DFT results

Formula, Space group, Case, Theory, Remark, Result
NaTaO₂, P6₃/mmc, -, SevenNet-0+D3(BJ) (machine-learned potential), without LO-TO splitting, top zone-centre optical mode 647 1/cm
Be2HgZn2Se5, R3m, -, r2SCAN, -, calculated energy band gap 1.04 eV
PbZrSi₂O₇, C2, -, r2SCAN, -, electron band mass 1.10 mₑ
Pt₂CoRu₅Al₈, I4/mmm, +2% biaxial strain parallel to (100), SCAN, -, "near-Fermi-level density of states (DOS, window half-width ≈ 0.4 eV) 0.449 states/eV per atom"